{"compound": "aqueous species Co(HO2)3(H2O)3⁻", "system": "octahedral, quartet, ligand bound by 3 O, protonated at O ×3; ligand, in any protonation state: peroxide", "method": "B3LYP-D4/C-PCM with no outer waters", "shortest bond length from Co to the ligand's O [Å]": 1.986, "longest bond length from Co to the ligand's O [Å]": 2.099, "shortest bond length from Co to water [Å]": 2.251, "longest bond length from Co to water [Å]": 2.269}
{"compound": "neutral complex [Co(HO2)(O2)(H2O)4] in water", "system": "octahedral, quintet, ligand bound by 2 O, protonated at O; ligand, in any protonation state: peroxide", "method": "B3LYP-D4/C-PCM with no outer waters", "remark": "a ligand is largely a radical, so the oxidation state is only formal", "shortest bond length from Co to the ligand's O [Å]": 1.953, "longest bond length from Co to the ligand's O [Å]": 2.113, "shortest bond length from Co to water [Å]": 2.140, "longest bond length from Co to water [Å]": 2.196}